Simulation summary

Within RPBE ΔSCF on r²SCAN+rVV10 geometries, a surface Ta atom (bonded to H and 5 N; 0.6 Å below the adsorbate-free surface's top heavy atom; one of 3 alike) beside intact adsorbed trisilylamine on TaN(100) (cubic, clean, distorted) (areal coverage of 0.65 per square nanometer) (remark: its lab check passed, but had no case like this; the thin slab distorts; the surface is metastable, as it has a lower form; the slab is probably too thin, so it may be 0.4 eV off; at best metastable, as a reacted form is lower; a bond of the surface opens) is found to have a core-level Ta 4f7/2 binding-energy shift (relative to the substrate's own line) of -0.35 eV.